amorphous Si3N4 with 4.3 NH2 and 4.3 NH per nm², carrying the product of Mo(CO)6 → Mo(CO)5* + CO, reaction Mo(CO)5* + H2 → Mo(CO)5(H2) (which leaves the surface), 1.16 nm² cell, gas at 10 Pa | transition-state theory on r2SCAN+rVV10 (remark: not checked against measurements; its edge-sharing tetrahedra may be unusually reactive; one patch of a glass that a learned potential made; the slab has a lower form) | log10 k_des (k_des in s⁻¹) for the gaseous product at 250 °C 12.9 | decadic logarithm of the reaction probability per incident molecule at 250 °C -10.6
amorphous SiO2 with 4.1 OH per nm², reaction O-H* + Ru(EtCp)2 → O-Ru(EtCp)* + EtCpH (Ru(EtCp)2 = bis(ethylcyclopentadienyl)ruthenium) at a full inhibitor layer of 2,2,6,6-tetramethyl-3,5-heptanedione (enol) (bound by Hthd + OH* → C11H19O2* + H2O; 1.4 per nm²), 1.45 nm² cell, gas at 10 Pa | transition-state theory on r2SCAN+rVV10 (remark: not checked against measurements; one patch of a glass that a learned potential made; the reference layer relaxed to a lower form; the slab has a lower form; with estimated vibrations) | log10 k_des (k_des in s⁻¹) for the gaseous product at 250 °C 5.2 | decadic logarithm of the reaction probability per incident molecule at 250 °C -31.9